{"formula": "AlGaSc2O6", "sg": "P-6m2, No. 187", "xc": "hybrid DFT (HSE06)", "calculated Eg^dir [eV]": 5.394}
{"formula": "GeC", "sg": "P6_3/mmc, No. 194", "xc": "PBEsol0", "calculated Eg^dir [eV]": 2.510}